formula & symmetry & method & remark & formation energy [eV per atom] & measured \\
\hline
monoclinic PbSnS$_2$ & P2$_1$/c & rVV10 & - & -0.65 & - \\
orthorhombic lead monoxide & - & SevenNet-l3i5+D3(BJ) (machine-learned potential) & - & -1.15 & formation enthalpy -217 kJ/mol (β, orthorhombic) \\
monoclinic Ba$_2$Sr$_2$N$_2$FBr & P2/m & SevenNet-0+D3(BJ) (machine-learned potential) & - & -1.67 & - \\
tetragonal GaAl$_2$N$_3$ & I$\bar{4}$m2 & TM & doubtful: it includes the strain energy of another functional's geometry & -1.13 & - \\
monoclinic Sr$_3$Au$_2$Pb$_4$ & C2/m & optB88-vdW & doubtful: this method may have relaxed the cell to another structure than the given one & -0.51 & - \\
Sr2Pd4ZnSi3 & P-4m2 & HSE06 & - & -0.77 & - \\
Heusler VNi$_2$Al & - & mBEEF & doubtful: it includes the strain energy of another functional's geometry & -0.48 & - \\
orthorhombic NbRhAs & Pnma & HSE06 & - & -0.83 & - \\